Compound & Symmetry & Case & Method & Remark & Result \\
\hline
CuNiSbS3 & P2_12_12_1, orthorhombic & Ni antisite on the Sb site, growth conditions most conducive to defect formation & r2SCAN with HSE06 band edges & further charges may be stable & formation energy with Fermi level in mid gap 0.93 eV \\
wurtzite ZnO & P63mc & Al on Zn's site next to a vacancy of O & HSE06 & - & transition level above valence band (+3/+1) 1.63 eV; transition level below conduction band (+3/+1) 0.91 eV \\
CsUVO6 & P2_1/c, monoclinic & (001) face, top layer O, then V, from the bulk band edges & HSE06 & - & electron affinity 4.03 eV \\
CuxAg1−xAlTe2 (x = 0.5) & I-42d, tetragonal & random solid solution & r2SCAN+rVV10 & - & mean nearest neighbour distances (Cu–Te) 2.58 Å; mean nearest neighbour distances (Ag–Te) 2.76 Å \\
V4Zn5 & I4/mmm & (101) surface, ending in VZn2 over VZn2 & r2SCAN & - & work function 3.90 eV \\
Hf7ZrO16 & P-1 & interstitial Zr, in the growth that favours it most & r2SCAN with HSE06 band edges & further charges may be stable & formation energy with Fermi level in mid gap 1.32 eV \\
CsAgO & I4/mmm, tetragonal & Cs self-interstitial, growth conditions most conducive to defect formation & r2SCAN+rVV10 with HSE06 band edges & - & formation energy with Fermi level in mid gap 1.15 eV \\
CaNiGe2 & Cmcm, orthorhombic & (110) face, top layer Ca, then Ge & r2SCAN & - & tensile surface stress averaged over directions 1.2 N/m \\